Calculated properties

Q: What does r²SCAN+rVV10 give for Tl2ThI4Br2 (space group C2/m)?
A: The electron mass (at 13° from the normal to the ab plane) is 1.3 m_e and the electron mass (across that direction) is 0.43 m_e.

Task: estimate the DFT (r2SCAN) result for Ti2MnRh3 (space group P4/mmm).
Answer: elastic constant (C11) 236 GPa, elastic constant (C12) 201 GPa, elastic constant (C13) 138 GPa, elastic constant (C33) 282 GPa, elastic constant (C44) 76.3 GPa and elastic constant (C66) 89.8 GPa

Task: estimate the DFT (r2SCAN) result for Ca3CuAg (space group P21/m).
Answer: width of hyperbolic range 0.00 eV and mean interband ε2 from 800 to 2500 nm 35

Task: estimate the DFT (r2SCAN) result for Na2PdIn2O6 (space group C2/m).
Answer: electron density of states mass 6.0 m_e, effective density of conduction states at 300 K 3.7e+20 per cm³, distance to the next conduction band 0.25 eV, hole mass 3.6 m_e, hole density of states mass 9.9 m_e and effective density of valence states at 300 K 7.8e+20 per cm³

Task: estimate the DFT (r2SCAN) result for CdF6Pt (space group R-3).
Answer: hole mass (in the ab plane) 6.1 m_e and hole mass (along c) 3.7 m_e

Q: What does DFT (r2SCAN) give for Ga3RuSi2Y3 (space group P-62m)?
A: The unscreened plasma energy of free electrons is 2.49 eV, the least unscreened plasma energy over polarisations is 2.32 eV, the lowest plasmon is 14.96 eV, the sunlight absorbed by an opaque piece is 50 %, the daylight through a 10 nm film is 23 % and the width of hyperbolic range is 0.00 eV.

Q: What does hybrid DFT (HSE06) give for BrCoO2Sr (space group Cmcm)?
A: The sizes of the largest moments within atomic spheres (Co) is 1.73 μB.

Q: What does DFT (r2SCAN) give for BLa2Rh6Sn (space group R-3m)?
A: The volume is 18.5 Å³ per atom.

Q: What does DFT (r2SCAN) give for Be2Te3Zn (space group Cc)?
A: The mean Bader charge (Zn) is 0.58 e, the mean Bader charge (Be) is 1.55 e and the mean Bader charge (Te) is -1.23 e.

Q: What does DFT (r2SCAN) give for BaLaRh2N2 (space group P-4m2)?
A: The interband ε2 (3 eV) is 7.2 and the interband ε2 (5 eV) is 5.2.

Q: What does r²SCAN+rVV10 give for Li2HfCl6 (space group P-31c)?
A: The quadrupole coupling size (Cl) is 9.53 MHz and the highest NQR line (Cl) is 4.77 MHz.

Q: What does r²SCAN+U give for CeCl8Cu2Na (space group P-1)?
A: The magnetisation is 0.037 T.

Task: estimate the r²SCAN+U result for Sr6Mn2RuO12 (space group C2/m).
Answer: mean Bader basin volume (Sr) 16.2 Å³, mean Bader basin volume (Mn) 6.9 Å³, mean Bader basin volume (Ru) 9.4 Å³ and mean Bader basin volume (O) 13.4 Å³

Task: estimate the DFT (r2SCAN) result for ZrTaAl4 (space group F-43m) (remark: metallic, and in good metals electrons carry most of the heat).
Answer: electronic thermal conductivity by Wiedemann Franz at 300 K (PBEsol) 34 W/(m K), bulk over shear modulus 1.40, longitudinal sound speed 6.55 km/s, transverse sound speed 3.96 km/s, mean sound speed 4.38 km/s, Debye temperature 512 K and minimum lattice thermal conductivity 1.2 W/(m K)

Task: estimate the r²SCAN+U result for CaFe2SnO6 (space group R3).
Answer: field gradient Vzz (Ca) 3.26 ×10²¹ V/m², field gradient's asymmetry (Ca) 0.00, quadrupole coupling size (Ca) 3.21 MHz, highest NQR line (Ca) 0.689 MHz, field gradient Vzz (Sn) 3.36 ×10²¹ V/m² and field gradient's asymmetry (Sn) 0.00

Task: estimate the DFT (r2SCAN) result for AlCu4Zn4 (space group I4/mmm).
Answer: formation energy -0.08 eV per atom

Task: estimate the DFT (r2SCAN) result for F12Mg3PaRb2 (space group R-3m).
Answer: site moments (Pa) 0.83 μB

Task: estimate the hybrid DFT (HSE06) result for Ca2GeSe4 (space group Pnma).
Answer: computed band gap 2.77 eV

Task: estimate the DFT (r2SCAN) result for CdH5Rb3 (space group I4/mcm).
Answer: mean Bader charge (Rb) 0.80 e, mean Bader charge (Cd) 0.49 e and mean Bader charge (H) -0.58 e

Task: estimate the DFT (r2SCAN) result for Sn2P (space group Cmcm).
Answer: volume 24.2 Å³ per atom

Task: estimate the r²SCAN+U result for Sr3CrSbO7 (space group I4mm).
Answer: bulk over shear modulus 1.61, longitudinal sound speed 6.52 km/s, transverse sound speed 3.80 km/s, mean sound speed 4.22 km/s, Debye temperature 528 K and minimum lattice thermal conductivity 1.4 W/(m K)

Q: What does DFT (r2SCAN) give for C2LuO6Tl (space group C2/c)?
A: The electron effective mass is 1.20 electron masses.

Q: What does DFT (r2SCAN) give for CGeSnY4 (space group Cmcm)?
A: The mean Bader charge (Y) is 1.67 e, the mean Bader charge (Sn) is -2.20 e, the mean Bader charge (Ge) is -2.22 e and the mean Bader charge (C) is -2.27 e.

Q: What does r²SCAN shifted to the HSE06 gap give for F2Fe2ORa2Se2 (space group I4/mmm)?
A: The onset of direct absorption at 1 per μm is 3.30 eV, the computed onset above band gap is 0.18 eV, the onset of direct absorption at 10 per μm is 3.88 eV, the direct absorption at 589 nm is 0.00 per μm and the efficiency of an ideal solar cell 0.5 μm thick by direct absorption is 1.8 %.

Q: What does DFT (r2SCAN) give for CaAu6Sn (space group P-1)?
A: The reflectance (450 nm) is 61 %, the reflectance (550 nm) is 70 %, the reflectance (633 nm) is 74 % and the reflectance (650 nm) is 75 %.

Q: What does DFT (r2SCAN) give for TmCu2Ge2 (space group I4/mmm)?
A: The mean Bader charge (Tm) is 1.65 e, the mean Bader charge (Cu) is -0.15 e and the mean Bader charge (Ge) is -0.68 e.

Q: What does DFT (r2SCAN) give for IrMg4PtSn2 (space group P-6m2)?
A: The electrons per atom (filled shells, Sn 5p) is 3.5 and the band centre from the Fermi level (filled shells, Sn 5p) is -3.44 eV.

Q: What does r²SCAN+U give for ClF6Pu2 (space group Immm)?
A: The width of hyperbolic range is 0.52 eV and the mean interband ε2 from 800 to 2500 nm is 0.04.

Task: estimate the DFT (r2SCAN) result for FeGeIr4Zn2 (space group P4/mmm).
Answer: nearest neighbours (Ir–Ge) 2.59 Å, nearest neighbours (Ir–Zn) 2.59 Å and nearest neighbours (Fe–Ir) 2.62 Å

Task: estimate the DFT (r2SCAN) result for AlMg4Sc5 (space group P4/mmm).
Answer: mean Bader basin volume (Sc) 17.0 Å³, mean Bader basin volume (Mg) 26.2 Å³ and mean Bader basin volume (Al) 34.0 Å³

Task: estimate the DFT (r2SCAN) result for B4Ir4Pd (space group P-1) (remark: metallic, and in good metals electrons carry most of the heat).
Answer: bulk over shear modulus 3.46, longitudinal sound speed 4.83 km/s, transverse sound speed 2.20 km/s, mean sound speed 2.48 km/s, Debye temperature 317 K and minimum lattice thermal conductivity 0.94 W/(m K)

Task: estimate the DFT (r2SCAN) result for Pt3Sc2Sr (space group P4/mmm).
Answer: nearest neighbours (Sc–Pt) 2.75 Å and nearest neighbours (Sr–Pt) 3.27 Å